At the HSE06 hybrid DFT level, the neutral Ge vacancy (site 2 of 5) in monoclinic Ti₄GaGe₇ (C2) (periodic cell with 48 atoms) shows a density of states within about 0.4 eV of the Fermi level of 0.304 states/eV per atom.
At the MGGAC level, orthorhombic BaMgCuSe₃ (Cmcm) shows a density of states within about 0.4 eV of the Fermi level of 0.659 states/eV per atom.
According to DFT (PBEsol), neutral antisite Si on the Au sublattice in tetragonal NpAu₂Si₂ (I4/mmm) (periodic cell with 25 atoms) has a density of states within about 0.4 eV of the Fermi level of 1.460 states/eV per atom, a spin polarisation near the Fermi level of 76.22 %, a net spin moment of the cell of 20.74 μB and a largest spin moment on one atom of 3.799 μB.
At the DFT (PBEsol) level, tetragonal Mn₂Rh₉Cu (P4/mmm) shows a density of states within about 0.4 eV of the Fermi level of 1.228 states/eV per atom, a spin polarisation near the Fermi level of 27.67 % and a largest spin moment on one atom of 2.449 μB.
At the OFR2 level, substitutional Fe on the Ni site (site 3 of 4) in rhombohedral Pt₃Ni₄ (R3m) (25% Fe substitution) shows a density of states within about 0.4 eV of the Fermi level of 1.109 states/eV per atom, a spin polarisation near the Fermi level of -50.09 %, a net spin moment of the cell of 5.756 μB and a largest spin moment on one atom of 2.842 μB.
At the r2SCAN meta-GGA level, rhombohedral Y₄PtZn₂Al (R3̄m) shows a density of states within about 0.4 eV of the Fermi level of 0.513 states/eV per atom.
At the r2SCAN+rVV10 level, substitutional Ta on the Cr site in C15 TiCr₂ (on 1 of 16 sublattice sites) shows a density of states within about 0.4 eV of the Fermi level of 0.657 states/eV per atom.
At the DFT (PBEsol) level, the neutral P vacancy (3-fold site) in tetragonal Ca₂Ni₃P₄ (P4̄m2) (periodic cell with 36 atoms) shows a density of states within about 0.4 eV of the Fermi level of 0.505 states/eV per atom.
At the BEEF-vdW level, rhombohedral PdCuF₆ (R3̄) shows a density of states within about 0.4 eV of the Fermi level of 0.329 states/eV per atom, a spin polarisation near the Fermi level of -93.86 % and a largest spin moment on one atom of 0.745 μB.
According to r2SCAN+SOC, the neutral Na vacancy in rhombohedral NaIrPb₂O₆ (R3) (periodic cell with 40 atoms) has a density of states within about 0.4 eV of the Fermi level of 0.372 states/eV per atom.
According to r2SCAN+rVV10, cubic ZrCo₄Pd (F4̄3m) has a density of states within about 0.4 eV of the Fermi level of 1.017 states/eV per atom, a spin polarisation near the Fermi level of -63.38 % and a largest spin moment on one atom of 1.810 μB.
At the vdW-DF2 level, Pt substituting for Pd (site 4 of 4) in YTi2Pd9 (P4/mmm) (1 in 18) shows a density of states within about 0.4 eV of the Fermi level of 0.310 states/eV per atom.